Crystal & Symmetry & Case & Functional & Result \\
\hline
Rh3Ru & P-6m2 & - & r2SCAN meta-GGA & calculated band-gap energy 0.00 eV \\
AlInLi2Se4 & I-4 & - & DFT (PBEsol) & bulk modulus 36 GPa \\
ordered Mg0.2Zn0.8Se & I-4m2 & - & DFT-LDA & V/N 22.4 Å^3/atom \\
Pd5TlAs & P4/mmm & at the lattice parameters of CdPd5As & DFT (PBEsol) & min. optical phonon freq. at Γ (imag. as negative) 88.55 cm⁻¹ \\
ZrGeC2 & P3m1 & - & RPA@r²SCAN & formation energy per atom 0.18 eV/atom \\
Hg2Cd2Se3Te & Pm & - & vdW-DF2 & calculated band-gap energy 0.00 eV \\
In2Ir & C2/m & (001)-plane biaxial strain: +3% & r2SCAN meta-GGA & lattice parameter along the a axis 9.887 Å; lattice constant b 3.944 Å; lattice parameter c 7.368 Å; crystal density 11.28 g/cm³; mean distance to the closest neighbouring atom 2.729 Å; shortest bond length from In to its first coordination sphere 2.741 Å \\
Ta2Nb2AsP3 & Pmm2 & - & PET-OMat-S (machine-learned potential) & formation energy per atom -0.86 eV/atom \\